Computed values

* Na11Zr8Ti2S24 (C2/m): DFT-PBEsol density 3.25 g/cm³, states at Fermi level 0.34 per eV per atom
* ThMg4Cu3O12 (Im-3): DFT-r2SCAN density 5.66 g/cm³, energy above competing phases 189 meV/atom, cohesive energy 4.79 eV/atom, states at Fermi level 0.19 per eV per atom